Formula & Case & Method & Remark & BE(C 1s) relative to E$_{vac}$ of the surface prior to adsorption (single-line experimental calibration) [eV] \\
\hline
SiO$_{2}$(101) (α-cristobalite, single SiOH: 4.9 nm⁻²) & C atom (in C8H12HfNO2; bonded to H, 2 C and Hf; one of 5 alike) of the adsorbed product of the step O-Hf(C5H5)(NMe2)2* + HCOOH → O-Hf(C5H5)(NMe2)(O2CH)* + HNMe2 (earlier: HfCp(NMe2)3 binds at O-H and loses NMe2 as HNMe2), at a coverage of 0.61/nm² & PBEsol ΔSCF on r2SCAN+rVV10 geometries & its lab check passed, but had no case like this; the product may have lower forms & 290.33 \\